Computed values

With scalar-relativistic r2SCAN, we obtain for the isolated neutral Na–Pd diatomic system (lowest electronic state found, spin-unrestricted) a mean-square total spin ⟨S²⟩ at a distance of 1.8 Å of 0.76, a mean-square total spin ⟨S²⟩ at a distance of 2 Å of 0.77 and a mean-square total spin ⟨S²⟩ at a distance of 2.2 Å of 0.77.

With r2SCAN ΔSCF on r2SCAN+rVV10 geometries, we obtain for a C atom (bonded to H and 2 C) of intact adsorbed acetylacetone (enol) on clean α-Al2O3(0001) surface (coverage 0.73 per nm²) (remark: at best metastable, as a reacted form is lower; less sure, as electrons probably drifted into a level that the hole pulls down) a C 1s core-level binding energy (CLBE, from the surface's pre-adsorption vacuum level, aligned to one measured peak) of 290.62 eV.

With transition-state theory on HSE06-D3(BJ)//r2SCAN+rVV10, we obtain for the reaction O-H* + Ru(EtCp)2 → O-Ru(EtCp)* + EtCpH (Ru(EtCp)2 = bis(ethylcyclopentadienyl)ruthenium) at a full inhibitor layer of 1,3-diisopropylimidazol-2-ylidene (bound by IiPr + H* → C9H17N2*; 0.7 per nm²) on a-SiO2 (4.1 OH/nm²) (1.45 nm² cell, gas at 10 Pa) (remark: not checked against measurements; one patch of a glass that a learned potential made; the slab has a lower form; with estimated vibrations) an Arrhenius activation energy Ea with the adsorbed state as initial state, T = 250 °C of 1.94 eV, a log10 of the first-order rate constant for reaction of the adsorbed species, in s⁻¹, at 250 °C of -5.3, a lg(k_rev/s⁻¹), T = 250 °C of 7.0, a kB T² d ln k_des/dT for the gaseous product at 250 °C of 1.60 eV, a log10 of the first-order rate constant for desorption of the gaseous product in s⁻¹ at 250 °C of 0.1 and a log₁₀ of the forward reaction rate per surface site (s⁻¹) at 250 °C, back reaction ignored of -11.3.

Calculations on HCl attack on a Ge(OH)F2-OGe(OH)3 cluster representing GeO2 with Ge–O bond rupture in aqueous medium (3 further explicit waters, etchant at 1 mol/L, its parts already together, associative path) with r2SCAN-D4/SMD//B3LYP-D4 (remark: this method missed its lab check) yield a ΔG of the reactant complex vs. separated reactants (25 °C) of 1.6 kJ mol⁻¹, a Gibbs free energy change at 25 °C from the separated reactants to transition state 1 (Ge-Cl bond-forming step) of 12.8 kJ mol⁻¹, a free energy of intermediate 1 (adduct) at 25 °C with respect to the separated reactants of -19.4 kJ mol⁻¹, a free energy of the Ge–O bond-forming/H-transfer transition state TS2 at 25 °C relative to the reactants at infinite separation of 7.1 kJ mol⁻¹, a Gibbs free energy of the second intermediate (adduct) relative to the separated reactants at 25 °C of -11.6 kJ mol⁻¹ and a Gibbs free energy of TS3 (2 H transfers) relative to the separated reactants at 25 °C of -2.0 kJ mol⁻¹.

Calculations on the gas-phase dissociative electron attachment e⁻ + V(NH2)4 → V(NH2)3⁻ + NH2 with ωB97M-V//ωB97X-D3(BJ) (remark: not checked against measurements) yield a 0 K thermochemical limit for the reaction of 2.65 eV.

With ωB97M-V//ωB97X-D3(BJ), we obtain for the gas-phase dissociative ionization e⁻ + Nb(NtBu)F → NbF + NtBu⁺ (rearranged) + 2 e⁻ (remark: not checked against measurements) a 0 K thermochemical limit for the reaction of 11.22 eV.

With r²SCAN, we obtain for InGaZnO4 (R3m) with W on 25% of the In sites (3.1×10²¹ cm⁻³) (crystal with Ga and Zn in separate layers, periodic array of neutral dopants, at the undoped r2SCAN lattice, no spin-orbit coupling) (remark: not checked against measurements; dopant states pin the Fermi level, so the carrier count is an estimate) a mean energy of the majority-spin W d level in the conduction band (above the valence band edge) of 2.55 eV, a bottom of the majority-spin W d level in the conduction band (above the valence band edge) of 2.04 eV, a top of the majority-spin W d level in the conduction band (above the valence band edge) of 2.84 eV, a filling of the majority-spin W d level in the conduction band of 93 % and a share on W of the majority-spin W d level in the conduction band of 75 %.

Calculations on the reaction O-H* + Ru(cymene)(chd) → O-Ru(cymene)(chd·H)* (Ru(cymene)(chd) = (1,3-cyclohexadiene)(p-cymene)ruthenium) on (0001) surface of β-Si3N4 with 6.0 OH and 6.0 NH groups per square nanometre (1.50 nm² cell, gas at 10 Pa) with transition-state theory on rev-vdW-DF2//r2SCAN+rVV10 (remark: this method missed its lab check on sticking probabilities; a lower path may exist; the slab has a lower form) yield an Arrhenius activation energy Ea with the adsorbed state as initial state, T = 250 °C of 1.38 eV, a log10 of the first-order rate constant for reaction of the adsorbed species, in s⁻¹, at 250 °C of -0.2, a lg(k_rev/s⁻¹), T = 250 °C of 6.2 and a log₁₀ of the forward reaction rate per surface site (s⁻¹) at 250 °C, back reaction ignored of -9.1.

Calculations on outward H diffusion at Ru(0001) (the most weakly bound atom of an adsorbed layer of 10.5 H atoms/nm² (6 per cell), with the others left on the surface, from its most stable site 2.15 to 4.3 Å deep to that up to 2.15 Å deep, no tunneling) with rev-vdW-DF2 + harmonic transition-state theory (remark: not checked against measurements) yield a decimal logarithm of the rate constant k in reciprocal seconds at 200 °C of 5.5, a decimal logarithm of the rate constant k in reciprocal seconds at 300 °C of 6.9 and a decimal logarithm of the rate constant k in reciprocal seconds at 400 °C of 7.8.

With DFT-LDA, we obtain for tetragonal (P42/nmc) ZrO2 with Ga on 12.5% of the cation sites and compensating vacancies on 3.12% of the O sites (clamped to the polar phase's (001) plane at 0% biaxial strain, in its own lowest orientation, one quasi-random Zr28Ga4O62 cell) (remark: not checked against measurements; the tetragonal cell is distorted, and is tetragonal only on average) a calculated band gap (counting any defect levels) of 3.7 eV.

Calculations on the hcp Ru(0001) / Mo-terminated A15 Mo3Si(001) junction (listed from the bottom up, matched at 15:4 surface cells, strained by up to 1.1%, each crystal's close-packed rows turned from the last one's by 14°) with r²SCAN (remark: an idealized interface) yield a bottom Ru net Bader charge per unit interface area of -4.5 e/nm² and a net Bader charge per area of the upper Mo3Si of 4.5 e/nm².

With r²SCAN, we obtain for Y2Rh3Ge (R-3m) (remark: not checked against measurements) a SF,open/SF,total of 77 %, a closed electron pocket share of the Fermi surface area of 12 % and a closed hole pockets, proportion of FS area of 10 %.